crystal  space group  theory  absorption of a small sphere in water (400 to 700 nm) [μm²/μm³]  absorption of a small sphere in water (700 to 1350 nm) [μm²/μm³]
RhCu₃Al₄ intermetallic  P4/mmm  r²SCAN  13  3.4
ThZn₄ intermetallic  I4/mmm  r²SCAN  16  5.6
La₂Ni₅Zn₂ intermetallic  R3̄m  r²SCAN  16  4.1
ScRhAgIn intermetallic  F4̄3m  r²SCAN  18  8.1